Crystal & Space group & Theory & Result \\
\hline
La4BiSb2Te & P2/m & r2SCAN+rVV10 & elastic constant C44 49.2 GPa; elastic constant C55 49.1 GPa; elastic constant C66 34.4 GPa; elastic constant C15 -21.1 GPa; elastic constant C25 20.8 GPa; elastic constant C35 -0.2 GPa \\
LaHfNbO6 & P-31c, #163 & r²SCAN & elastic constant C11 277 GPa; elastic constant C12 141 GPa; elastic constant C13 94.5 GPa; elastic constant C33 151 GPa; elastic constant C44 54.7 GPa; elastic constant C15 21.0 GPa \\
ordered Ba0.5Ca0.5Ga2 & Imm2, #44 & r²SCAN & elastic constant C44 33.3 GPa; elastic constant C55 45.3 GPa; elastic constant C66 37.8 GPa \\
C26H22Ag2F14O4S2 & P-1, #2 & r2SCAN+rVV10 & elastic constant C45 3.1 GPa; elastic constant C46 0.5 GPa; elastic constant C56 0.8 GPa \\